Computed values

compound	system	method	remark	out-of-plane IR intensity per cell [km/mol]
OH-terminated α-cristobalite SiO2(101) with 4.9 single Si-OH groups per nm²	band of the Si-O stretch of O bonded to Hf and Si (mixed with the Hf-O stretch of O bonded to Hf and Si; one mode per cell) at the reacting site after the step O-HfBr3* + H → O-HfBr2* + HBr (earlier: HfBr4 binds at O-H and loses Br as HBr), 1.6 nm² cell	rev-vdW-DF2	not checked against measurements; the product may have lower forms	280